{"compound": "gaseous SnF3(NH2)⁺", "system": "doublet, cation of: amidotrifluorotin", "method": "ωB97X-D3(BJ)", "zero-point energy [eV]": 0.819, "lowest harmonic wavenumber [cm-1]": 37, "highest harmonic wavenumber [cm-1]": 3519}
{"compound": "gaseous ScBr2(NH2)⁺", "system": "doublet, cation of: amidodibromoscandium", "method": "ωB97X-D3(BJ)", "zero-point energy [eV]": 0.702, "lowest harmonic wavenumber [cm-1]": 33, "highest harmonic wavenumber [cm-1]": 3539}
{"compound": "gaseous GeH3(SMe)⁻", "system": "doublet, anion of: (methanethiolato)germane", "method": "ωB97X-D3(BJ)", "remark": "the ion is at best metastable", "zero-point energy [eV]": 1.588}
{"compound": "gaseous GeMe(OMe)3", "system": "name: trimethoxy(methyl)germane", "method": "ωB97X-D3(BJ)", "zero-point energy [eV]": 4.463}